With r2SCAN+rVV10, we obtain for Tl2Sb3AsO12 in P312 a volume of 13.5 A^3/atom.
With r2SCAN with the gap of HSE06, with independent particles, we obtain for Ba5Nb4O15 in P-3m1 a maximum refractive index over all polarization directions at a wavelength of 450 nm of 2.26.
With r²SCAN, we obtain for KInBi3P in Pnma a shear modulus G of 15 GPa and a modulus of elasticity in tension of 37 GPa.
With r2SCAN+rVV10, we obtain for Cs2Tl2PdSn2Te9 in Fmmm a volume of 35.2 A^3/atom.